DFT results

C<sub>9</sub>H<sub>18</sub>ClN (space group P2<sub>1</sub>) by r²SCAN+rVV10 → mean electron effective mass 1.30 electron masses